Computed values

rev-vdW-DF2 gives scission of SiH₃N(CH₃)₂* into SiH₂N(CH₃)₂* and H* on the (100) face of the δ phase of Ni₂Si terminated by Ni (axes b < a < c) (remark: not checked against measurements) a reaction energy (each species adsorbed separately) of -0.45 eV.
r2SCAN+rVV10 predicts that Si(100)-(2×1), with one H on each dimer atom, after replacing 1.7 H per nm² by Cl (1.18 nm² cell) has a mean Bader charge before the modification (surface Si bonded to 1 Cl of the added atoms) of 0.68 e, a mean Bader charge after the modification (surface Si bonded to 1 Cl of the added atoms) of 0.65 e, a mean length of the intact back bonds to Si before the modification (surface Si bonded to 1 Cl of the added atoms) of 2.373 Å and a mean length of the intact back bonds to Si after the modification (surface Si bonded to 1 Cl of the added atoms) of 2.374 Å.
harmonic transition-state theory on RPBE//rev-vdW-DF2 gives the reaction HCl* → Cl* + H* on Rh(111) precovered with 6.0 I per nm² (1.01 nm² cell) (remark: any barrier to entering the layer is left out) a log10 of the reaction probability per collision from the gas (300 °C, if the layer doesn't block it) of -6.0.
r2SCAN+rVV10 gives the reaction Mg* + TMEDA(g) → Mg(TMEDA)* (TMEDA = tetramethylethylenediamine) at a top Mg atom (originally bonded to 5 Cl) on MgCl₂(101̄4) (surface unit cell of 1.56 nm²) (remark: not checked against measurements) a reaction energy of the ligand's uptake of -1.63 eV.
PBE0-D3(BJ)//ωB97X-D3(BJ) gives the gas-phase ligand substitution of WCl₅ with SiH₃N(CH₃)₂, giving W(N(CH₃)₂)Cl₄ and releasing SiH₃Cl (remark: not checked against measurements; strong spin-orbit coupling is left out) an activation enthalpy at 298 K (from separated reactants, doublet path) of -5.4 kJ/mol.
r2SCAN+rVV10 gives rock salt Al0.83Sc0.17N with Lu on 12.5% of the cation sites (stress-free, one quasi-random Al34Sc8Lu6N48 cell) an effective coordination number of N of 5.6 and a mean bond length of N of 2.095 Å.
r2SCAN with a full core hole predicts that an O atom (neighbours Ga at 1.92 Å (which has 4 O), Ga at 1.94 Å (4 O), Zn at 1.99 Å (5 O), In at 2.28 Å (6 O); 2.47 Å from the defect) at an O vacancy (charge +2; the missing O was bonded to 2 In and 1 Ga; nearest metals Ga at 2.4 Å, In at 2.5 Å, In at 2.5 Å, Ga at 3.0 Å and Zn at 3.1 Å) in amorphous InGaZnO₄ (1 eV broadening, energies calibrated against the measured ZnO peak) (remark: such values missed their lab check; a learned potential made the glass) has an onset of the O K-edge absorption (where the cross-section reaches 0.25 Mb) of 532.67 eV, a centroid of the O K-edge absorption (over 528 to 548 eV) of 538.91 eV, a peak energy of the O K-edge absorption (1st of 3 peaks) of 535.0 eV, a peak energy of the O K-edge absorption (2nd of 3 peaks) of 539.0 eV and a peak energy of the O K-edge absorption (3rd of 3 peaks) of 546.6 eV.
rev-vdW-DF2 on r2SCAN+rVV10 geometries gives the reaction Si-O + HF → Si-F + H-O of one molecule with one Si-O bond in densified amorphous SiO2 (at one 1.65 Å bond picked for a low transition state, with the attacked Si bonded to 4 O, and the leaving O to 2 Si at an angle of 123° to the bond) (remark: barely checked against measurements; the glass is a bond-switching model; probably about 0.2 eV too low, to judge by coupled cluster on molecules) a transition-state energy (relative to the free gas and the empty glass) of 0.41 eV and an activation barrier (from the molecule's lowest state beside the bond) of 0.61 eV.